First-principles data

Calculations on Nb2CSi (space group P63/mmc) with PBEsol yield a lowest optical phonon frequency at Γ (imaginary shown as negative) of 111.7 1/cm.

Calculations on a (11-20)-oriented surface of PbCdSTe (space group No. 160) (6.3-Å-thick slab) with PBEsol yield an electron affinity (EA) of 3.3 eV.